Calculated properties

Q: What does r2SCAN give for Ti$_3$ON (R3c)?
A: The Ti 3d partial density of states at the Fermi level per eV per Ti atom is 0.84, the O 2p partial density of states at the Fermi level per eV per O atom is 0.090 and the N 2p partial density of states at the Fermi level per eV per N atom is 0.12.

Q: What does r2SCAN give for Y$_3$MgPd$_2$CuAl$_2$ (Amm2)?
A: The Y 4d partial density of states at the Fermi level per eV per Y atom is 0.91, the Pd 4d partial density of states at the Fermi level per eV per Pd atom is 0.16, the Cu 3d partial density of states at the Fermi level per eV per Cu atom is 0.099 and the Al 3p partial density of states at the Fermi level per eV per Al atom is 0.62.

Task: estimate the r2SCAN result for Sc$_3$Cu$_9$Ga$_2$ (Immm).
Answer: Sc 3d partial density of states at the Fermi level per eV per Sc atom 0.90, Cu 3d partial density of states at the Fermi level per eV per Cu atom 0.10, Ga 4s partial density of states at the Fermi level per eV per Ga atom 0.037 and Ga 4p partial density of states at the Fermi level per eV per Ga atom 0.52

Q: What does r2SCAN give for FeRh$_2$Cu (Fm$\bar{3}$m)?
A: The Fe 3d partial density of states at the Fermi level per eV per Fe atom is 0.26, the Rh 4d partial density of states at the Fermi level per eV per Rh atom is 0.94 and the Cu 3d partial density of states at the Fermi level per eV per Cu atom is 0.47.